G0W0@r²SCAN run on Rb2SiH6 [Fm-3m] finished: calculated excess of the least direct gap over the band gap by G0W0, before the exciton = 0.42 eV